DFT results

GGA-PBE gives MgZnO2 in R3m (remark: without LO-TO splitting) a highest zone-center phonon of 528 cm⁻¹.

r²SCAN gives PbSi5N8 in R-3m, no. 166 (+1.5% biaxial strain in the (0001) plane) (remark: without LO-TO splitting) a highest zone-center phonon of 868 cm⁻¹.